Calculated properties

Within r²SCAN, InFeTiO5 [P-1] is found to have a theoretical gap between filled and empty bands at the mesh's k-points, which can be wider than the band gap (0 if under 0.1 eV) of 1.79 eV.
Within GGA-PBE, Fe10V2Y [Immm, #71] is found to have a theoretical gap between filled and empty bands at the mesh's k-points, which can be wider than the band gap (0 if under 0.1 eV) of 0.00 eV.